Computed values

A Si atom (bonded to 3 O at 1.60 to 1.65 Å and 1 Si at 2.37 Å; bonded to the added O; 0.6 Å into the Si from the interface) at a regular Si-Si bond with added H and OH (charge 0; 0.6 Å into the Si from the interface) in a stack of SiO2/Si(001) (model 2) was studied in r2SCAN ΔSCF on HSE06 geometries (remark: atoms' shifts narrowly missed their lab check; one small model of the interface; the frozen core made Si's shifts 12% too large in test molecules), where its Si 2p core-level shift relative to the same atom in the defect-free structure equals 0.65 eV.